short-circuited Ir(001)/KNbO3(001)/Ir(001) capacitor with a tetragonal P4mm film, thickness 16 cation planes, terminated by NbO2 at the lower and KO at the upper interface, face-centered cubic iridium strained to match the film, abrupt junctions, single domain, P spontaneously reversed to point to the top electrode
functional: LDA on r²SCAN+rVV10 geometries
remark: not checked against measurements; sensitive to the k-mesh; a band edge is near the Fermi level in r2SCAN+rVV10, so carriers may spill into the film
internal electric field along the film normal (positive along the polarization): -0.9 MV/cm

short-circuited Rh(001)/PbZr0.5Ti0.5O3(001)/Rh(001) capacitor with a tetragonal P4mm film, 16 cation planes thick, ending in (Zr,Ti)O2 below and PbO above, ordered alloy, fcc Rh strained to fit the film, single domain, polarized away from the top interface
functional: r²SCAN+rVV10
remark: not checked against measurements; the electrode is strained by up to 6.0%; an interface reacted
internal electric field along the film normal (positive along the polarization): -1.3 MV/cm

short-circuited Pt(001)/BaTiO3(001)/Pt(001) capacitor with a tetragonal P4mm film, 17 cation planes thick, ending in BaO, fcc Pt strained to fit the film, abrupt single-domain model, with La in place of all the outermost cations at its top interface, polarized away from the top interface, reached by spontaneous reversal from the opposite polarity
functional: LDA on r²SCAN+rVV10 geometries
remark: not checked against measurements
internal electric field along the film normal (positive along the polarization): 0.3 MV/cm

shorted FeCAP made of (001)-oriented Pca21 HfO2 and Mo(110) electrodes, 8 cation planes thick, bcc Mo strained to fit the film, abrupt single-domain model, polarization counted from cubic fluorite, with 1/2 O removed for each outermost cation at its top interface, polarized away from the top interface
functional: LDA on r²SCAN+rVV10 geometries
remark: not checked against measurements
internal electric field along the film normal (positive along the polarization): 4.3 MV/cm

a shorted capacitor of polar (Pca21) Hf0.5Zr0.5O2 (001) between Mo(110) electrodes, 8 cation planes thick, ordered alloy, bcc Mo strained to fit the film, abrupt single-domain model, polarization counted from cubic fluorite, with Ta in place of the metal of the electrode's first plane at its top interface, polarized away from the top interface
functional: r²SCAN+rVV10
remark: not checked against measurements
internal electric field along the film normal (positive along the polarization): 1.1 MV/cm

tetragonal P4mm PbTiO3 (001) grown on a SrO-terminated SrRuO3(001) bottom electrode and capped with an Al(001) top electrode, in short circuit, thickness 17 cation planes, TiO2 ending, SrRuO3 (cubic perovskite) and Al (fcc) strained to fit the film, abrupt monodomain, downward polarization
functional: r²SCAN+rVV10
remark: not checked against measurements; an electrode reconstructed; carriers spilled into the film in r2SCAN+rVV10, so barriers and fields reflect a pinned band edge, not the interface
internal electric field along the film normal (positive along the polarization): -0.1 MV/cm

a shorted capacitor of wurtzite Al0.67Sc0.33N (0001) between Ti-ended TiN(111) electrodes, 8 cation planes thick, ordered alloy with zigzag chains of the rarer cation, rock-salt TiN strained to fit the film, abrupt single-domain model, with Mo in place of the metal of the electrode's first plane at its top interface, polarized toward the top interface
functional: TASK on r²SCAN+rVV10 geometries
remark: not checked against measurements; the electrode is strained by up to 5.6%
internal electric field along the film normal (positive along the polarization): 6.6 MV/cm

a shorted capacitor of polar (Pca21) Hf0.5Zr0.5O2 (111) between Ir(111) electrodes, 6 cation planes thick, ordered alloy, fcc Ir strained to fit the film, abrupt single-domain model, polarization counted from cubic fluorite, with 1/2 F added for each outermost cation at its top interface, polarized away from the top interface
functional: TASK on r²SCAN+rVV10 geometries
remark: not checked against measurements
internal electric field along the film normal (positive along the polarization): -0.3 MV/cm

RuAl/Hf0.5Zr0.5O2/RuAl capacitor (polar Pca2_1 (001) film, (110) electrodes, short-circuited), 8 cation planes, ordered alloy, strained CsCl-type RuAl (film lattice), abrupt monodomain, P vs cubic fluorite, +1/2 O per outermost cation at the top interface, P away from the top interface
functional: PBEsol on r²SCAN+rVV10 geometries
remark: not checked against measurements
internal electric field along the film normal (positive along the polarization): 0.3 MV/cm

hexagonal wurtzite Zn0.67Mg0.33O(0001) slab between the Ni-terminated (001) surfaces of two NiAl electrodes shorted together, 8 cation layers, cation-ordered alloy with the minority species in zigzag chains, CsCl-structured NiAl strained into lattice match with the film, sharp-interface monodomain model
functional: LDA on r²SCAN+rVV10 geometries
remark: not checked against measurements; a band edge is near the Fermi level in r2SCAN+rVV10, so carriers may spill into the film
internal electric field along the film normal (positive along the polarization): 2.1 MV/cm

a shorted capacitor of wurtzite Al0.67Sc0.33N (0001) between Pt(111) electrodes, 8 cation planes thick, ordered alloy with zigzag chains of the rarer cation, fcc Pt strained to fit the film, abrupt single-domain model, with Ta in place of the metal of the electrode's first plane at its top interface, polarized toward the top interface
functional: LDA on r²SCAN+rVV10 geometries
remark: not checked against measurements; an electrode reconstructed
internal electric field along the film normal (positive along the polarization): -0.4 MV/cm

shorted metal-ferroelectric-metal structure of Pca2_1 Hf0.5Zr0.5O2(001) with O-terminated RuO2(100) as top and bottom electrodes, 8 cation planes thick, ordered alloy, rutile RuO2 strained to fit the film, abrupt single-domain model, polarization counted from cubic fluorite, with 1/2 O removed for each outermost cation at its top interface, polarized away from the top interface
functional: r²SCAN+rVV10
remark: not checked against measurements; sensitive to spin
internal electric field along the film normal (positive along the polarization): -2.1 MV/cm

shorted FeCAP made of (001)-oriented Pca21 ZrO2 and Pd(111) electrodes, sharp-interface monodomain model, 8 cation planes, fcc Pd strained to the film's in-plane cell, cubic fluorite reference for P
functional: PBEsol on r²SCAN+rVV10 geometries
remark: not checked against measurements; the electrode is strained by up to 5.9%
internal electric field along the film normal (positive along the polarization): 3.7 MV/cm

slab of Pca2_1 Hf0.5Zr0.5O2(111) in contact on both sides with the (111) surface of short-circuited platinum electrodes, 6 cation planes thick, ordered alloy, fcc Pt strained to fit the film, abrupt single-domain model, polarization counted from cubic fluorite, with Ta in place of all the outermost cations and 1/2 O added for each outermost cation at its top interface, polarized toward the top interface
functional: r²SCAN+rVV10
remark: not checked against measurements; an electrode reconstructed
internal electric field along the film normal (positive along the polarization): -1.8 MV/cm

shorted FeCAP made of (001)-oriented Pca21 HfO2 and Al(111) electrodes, sharp-interface monodomain model, 8 cation planes, fcc Al strained to the film's in-plane cell, cubic fluorite reference for P
functional: self-consistent HSE06 on r²SCAN+rVV10 geometries
remark: not checked against measurements; the electrode is strained by up to 7.3%; a hybrid is unreliable in the metal
internal electric field along the film normal (positive along the polarization): 1.3 MV/cm

shorted metal-ferroelectric-metal structure of Pca2_1 Hf0.5Zr0.5O2(001) with N-terminated TiN(111) as top and bottom electrodes, thickness 8 cation planes, ordered alloy, NaCl-type TiN strained to the film, abrupt single-domain model, cubic fluorite as the polarization reference, top interface with 1/2 additional O per outermost cation, polarization up (toward the top)
functional: r²SCAN+rVV10
remark: not checked against measurements; an electrode reconstructed
internal electric field along the film normal (positive along the polarization): 2.3 MV/cm